First-principles data

We ran PBEsol+D3(BJ) on ZnIn2SnP4 [I-42m] and found that its formation energy is -0.2 eV/atom.

When YNbO4 [Cmc21, orthorhombic] is calculated with TM, the formation energy is -3.2 eV/atom.

We ran rev-vdW-DF2 on Ti2IrSi5 [C222, orthorhombic] (remark: doubtful: it includes the strain energy of another functional's geometry) and found that its formation energy is -0.5 eV/atom.

When MgTiCu2 [P4/mmm, tetragonal] is calculated with r²SCAN, the formation energy is -0.1 eV/atom.

When K4CdAs2 [R-3m] is calculated with PET-OMAD-S (machine-learned potential), the formation energy is -0.4 eV/atom.

When CsCaAs [P4/nmm, tetragonal] is calculated with HSE06, the formation energy is -1.0 eV/atom.

When BaPtWO6 [P312] is calculated with HSE06, the formation energy is -1.9 eV/atom.

We ran r2SCAN+rVV10 on NaSnCl3 [Cmc21, orthorhombic] and found that its formation energy is -1.5 eV/atom.